DFT results

Crystal; Space group; experiment; Method; Remark; Result
YThBi; P4/nmm, #129; -; r2SCAN+rVV10; the magnetic order is undecided; "largest atomic moment 0.26 μB; magnetisation 0.00 T; size of the spin polarisation at Fermi level 0.0 %; lead of parallel spins over the best other order -2 meV per magnetic atom"
NbMnAs; Pnma, #62; -; GGA-PBE; -; "largest atomic moment 2.02 μB; magnetisation 0.00 T; size of the spin polarisation at Fermi level 0.0 %; lead of parallel spins over the best other order -53 meV per magnetic atom"
Mn(IO3)F; Pnma, #62; -; r2SCAN meta-GGA; -; "largest atomic moment 4.13 μB; magnetisation 0.00 T; lead of parallel spins over the best other order -17 meV per magnetic atom"
Co3TiSe4; P-4, #81; -; r2SCAN meta-GGA; -; "largest atomic moment 2.18 μB; magnetisation 0.00 T"
NiCr(BO3)2; P1, #1; -; r2SCAN+U; -; "largest atomic moment 1.83 μB; magnetisation 0.00 T; lead of parallel spins over the best other order -14 meV per magnetic atom"
Na2Ba2Ir2O9; C2/c; -; r2SCAN meta-GGA; -; "largest atomic moment 0.96 μB; magnetisation 0.00 T; lead of parallel spins over the best other order -134 meV per magnetic atom"
rhombohedral Gd2Fe17; R-3m, #166; saturation magnetisation 1.02 T (Th2Zn17 type, 4.2 K); GGA-PBE; -; "largest atomic moment 7.19 μB; magnetisation 1.10 T; size of the spin polarisation at Fermi level 10 %; lead of parallel spins over the best other order -31 meV per magnetic atom"
Fe3O5; P-1, #2; -; r2SCAN+U; -; "largest atomic moment 3.88 μB; magnetisation 0.57 T; size of the spin polarisation at Fermi level 100 %; lead of parallel spins over the best other order -142.7 meV per magnetic atom"
CoF3; C2/c, #15; CoF3 (R-3c): ordered moment 4.4 μB (for Co, 4.2 K); r2SCAN+U; -; "largest atomic moment 3.11 μB; magnetisation 0.00 T; lead of parallel spins over the best other order -130 meV per magnetic atom"
tetragonal RbCrF3 perovskite; I4/mcm, #140; -; r2SCAN+U+rVV10; -; "largest atomic moment 3.10 μB; magnetisation 0.00 T; lead of parallel spins over the best other order -4.1 meV per magnetic atom"
Cs2CuBeF6; P-1, #2; -; r2SCAN meta-GGA; the magnetic order is undecided; "largest atomic moment 0.77 μB; magnetisation 0.07 T; lead of parallel spins over the best other order 0.0 meV per magnetic atom"
Gd2S3; Pnma; -; r2SCAN+rVV10; -; "largest atomic moment 6.99 μB; magnetisation 0.00 T; lead of parallel spins over the best other order -3 meV per magnetic atom"
Fe3CoPt; Pnma, #62; -; GGA-PBE; -; "largest atomic moment 2.87 μB; magnetisation 1.92 T; size of the spin polarisation at Fermi level 65 %; lead of parallel spins over the best other order 79 meV per magnetic atom"
Ca2Co3Fe2O10; C2; -; r2SCAN meta-GGA; -; "largest atomic moment 3.80 μB; magnetisation 0.18 T; lead of parallel spins over the best other order -18 meV per magnetic atom"
K3Mn2CoP3; Pmmn, #59; -; r2SCAN meta-GGA; -; "largest atomic moment 3.77 μB; magnetisation 0.14 T; size of the spin polarisation at Fermi level 9 %; lead of parallel spins over the best other order -234 meV per magnetic atom"
NaO2; P21/c; -; r2SCAN meta-GGA; -; "largest atomic moment 0.32 μB; magnetisation 0.29 T"